Computed values

Formula  Space group  Functional  Mean atomic volume [Å³ per atom]
RbMnO(TeO3)  C2/m, monoclinic  r²SCAN+U  17.1